compound  symmetry  case  theory  work function Φ [eV]
AlCuNiZr  P-6m2  (11-20) surface, 8.3 Å thick  HSE06 hybrid DFT  4.2